Calculated properties

We ran MS0 on MgCdAgInS4 (Cm) (+1.8% shear strain between [001] and [010]) and found that its median optical transition energy is 6.210 eV.
When orthorhombic aluminum sulfide (Pna21) is calculated with r2SCAN, the median optical transition energy is 6.899 eV.
We ran r2SCAN on orthorhombic In4GaB2P7 (Imm2) (+3% biaxial strain in the (010) plane, other dimensions held) and found that its median optical transition energy is 4.205 eV, its strain energy is 19.13 meV per atom and its mean in-plane stress (negative in compression) is 4.835 GPa.
We ran PBEsol on orthorhombic BaAlCuS3 (Cmcm) and found that its median optical transition energy is 5.374 eV.
When tetragonal ordered MgSnS0.5Te1.5 (P4mm) is calculated with r2SCAN, the median optical transition energy is 1.876 eV.
When monoclinic PbTiGeO5 (C2/c) is calculated with r2SCAN, the median optical transition energy is 6.571 eV.
We ran r2SCAN+D3(BJ) on rhombohedral AlSCl (R3m) (+1.6% uniaxial strain along [11-20]) and found that its median optical transition energy is 8.514 eV, its strain energy is 1.432 meV per atom and its σ_uniaxial (tensile > 0) is 1.317 GPa.
When AlSeCl (Pmmn) is calculated with rev-vdW-DF2, the median optical transition energy is 6.331 eV.